[AM05] CoNiSi2 (Pmm2, No. 25): density of states within about 0.2 eV of the Fermi level = 0.424 states/eV per atom, mean Fermi velocity = 3.552 10⁵ m/s, spin polarisation near the Fermi level = -23.28 %, largest spin moment on one atom = 0.302 μB
[vdW-DF] MgCu2 Laves phase: formation energy = -0.17 eV per atom [experiment: formation enthalpy -33.55 kJ/mol (298 K)]